Calculated properties

otherwise H-passivated Si(001)-2×1 surface, reaction SiH2CH3* + H* → SiH2* + CH4(g) (elimination from an adsorbed fragment; the group's CH3 leaves with the other site's H) at the two atoms of one dimer (Si-SiH2CH3 and Si-H), 2.36 nm² surface cell
functional: r2SCAN+rVV10
zero-point vibrational energy correction to the barrier height: -0.06 eV